Simulation summary

* the aqueous cleavage of the Si-O bond of Si(OH)2F-OSiH3 (a cluster model of SiO2) by water, 1 further explicit water, in pure water, associative path: ωB97M-V/C-PCM//B3LYP-D4 (remark: this method missed its lab check; a structure keeps a stray imaginary mode) ΔG of the second intermediate vs. separated reactants (adduct, 25 °C) 54.3 kJ mol⁻¹
* wet-etch step in which HF in water breaks the Ga-P bond of the GaP cluster model Ga(OH)2(H2O)-PH2, 1 further explicit water, [etchant] = 1 M, path with the metal binding the incoming group first: ωB97M-V/SMD//B3LYP-D4 (remark: this method missed its lab check; includes the metal's uptake of water; the metal may hold too few waters) free energy of intermediate 2, with the bond unbroken and a new non-aqua ligand on the metal centre, relative to the isolated reactants at 25 °C -11.1 kJ mol⁻¹
* Si-O bond breaking by H2O, with assistance from H3PO4, in the water-solvated Si(OSiH3)2F-OSiH3 cluster model of SiO2, associative attack at 1 molar etchant, with 3 more water molecules included explicitly: ωB97M-V/C-PCM//B3LYP-D4 (remark: this method missed its lab check) ΔG of the second intermediate vs. separated reactants (adduct, 25 °C) 54.5 kJ mol⁻¹
* aqueous-phase HF2⁻ attack cleaving the Si–O linkage of a SiF3-OB(OH)2 cluster representing borosilicate glass, associative attack at 1 molar etchant, with 3 more water molecules included explicitly: LC-ωPBE-D3(BJ)/SMD//B3LYP-D4 (remark: this method missed its lab check) ΔG of the second intermediate vs. separated reactants (adduct, 25 °C) -24.7 kJ mol⁻¹
* wet-etch step in which H3PO4 in water breaks the Ga-As bond of the GaAs cluster model Ga(OH)2(H2O)-AsH2, 3 additional explicit waters, etchant concentration 1 mol/L, via initial coordination of the entering group to the metal: LC-ωPBE-D3(BJ)/SMD//B3LYP-D4 (remark: this method missed its lab check; includes the metal's uptake of water; the metal may hold too few waters) free energy of intermediate 2, with the bond unbroken and a new non-aqua ligand on the metal centre, relative to the isolated reactants at 25 °C -10.8 kJ mol⁻¹
* the aqueous cleavage of the Si-O bond of SiF3-OSiH3 (a cluster model of SiO2) by acid hydrolysis with H3O⁺, 1 further explicit water, etchant at 1 mol/L, associative path: PBE0-D3(BJ)/SMD//B3LYP-D4 (remark: this method missed its lab check; a structure keeps a stray imaginary mode; with so few waters the separated reactants lie too high, so the etchant seems too reactive) ΔG of the second intermediate vs. separated reactants (adduct, 25 °C) 82.7 kJ mol⁻¹